Simulation summary

Ga<sub>3</sub>AlSb<sub>4</sub> (No. 215)
functional: HSE06@PBE
computed bandgap: 0.94 eV

orthorhombic ScLaO<sub>3</sub>
functional: GGA-PBE
remark: doubtful
harmonic average of the effective mass of holes over crystal directions: 1.041 m_e

AgNbO3 (P4/mbm)
functional: SCAN
computed bandgap: 1.27 eV
expt.: AgNbO3 (phase not stated): band gap = 2.7 eV

NiPtGe (No. 6), +1.6% biaxial strain in the (010) plane, other dimensions held
functional: GGA-PBE
density of states within about 0.4 eV of the Fermi energy: 0.316 states/eV per atom
total energy per atom referenced to zero strain: 6.900 meV per atom
average of the two in-plane principal stresses (tension taken as positive): 4.738 GPa

W<sub>4</sub>SSe<sub>7</sub> (No. 6), -0.5% biaxial strain in the (001) plane
functional: PBE+D3(BJ)
harmonic average of the effective mass of holes over crystal directions: 0.847 m_e
total energy per atom referenced to zero strain: 0.796 meV per atom
average of the two in-plane principal stresses (tension taken as positive): -1.227 GPa

Ru2Pt2GeSi3 (Pm)
functional: GGA-PBE
remark: doubtful
density of states within about 0.2 eV of the Fermi energy: 0.114 states/eV per atom

HfNbC2 (P4/mmm)
functional: GGA-PBE
V/N: 11.9 A^3/atom

TiZrHf<sub>2</sub>O<sub>8</sub> (No. 82), +2.4% biaxial strain in the (100) plane
functional: GGA-PBE
average electron effective mass: 2.42 m_e

BaGeO<sub>3</sub> (No. 38)
functional: MACE-MPA-0 (machine-learned potential)
minimum optical phonon frequency ω<sub>min</sub> at the Γ point (imaginary modes negative): 100.4 cm-1

WMoSe4 (P-3m1), +3% biaxial strain in the (0001) plane
functional: PBE+D3(BJ)
lattice strain perpendicular to the (0001) planes: -1.137 %

AlGaN<sub>2</sub> (No. 123), -1.6% biaxial strain in the (001) plane
functional: LDA
V/N: 8.6 A^3/atom

PtZrS<sub>2</sub>Se<sub>2</sub>, sheet, +1.5% uniaxial strain along a shortest lattice vector
functional: MS2
harmonic average of the effective mass of holes over crystal directions: 0.588 m_e
total energy per atom referenced to zero strain: 1.842 meV per atom
2D uniaxial stress σ (positive in tension): 1.183 N/m

Cu<sub>2</sub>TiHfGe<sub>2</sub> (No. 63)
functional: GGA-PBE
E<sub>f</sub>: -0.46 eV atom⁻¹

KScHf2O6 (Amm2)
functional: r2SCAN+D3(BJ)
remark: doubtful: it includes the strain energy of another functional's geometry
E<sub>f</sub>: -3.39 eV atom⁻¹

TiSiO<sub>4</sub> (No. 164)
functional: GGA-PBE
density: 1.882 g/cm^3
average nearest-neighbor distance: 1.697 Å
unit-cell parameter a: 5.466 Å
length of lattice vector c: 9.543 Å
mean bond length between the Ti site and its 4 nearest neighbours: 1.792 Å

TiNbPbSrO<sub>6</sub> (No. 82)
functional: SevenNet-l3i5 (machine-learned potential)
V/N: 13.1 A^3/atom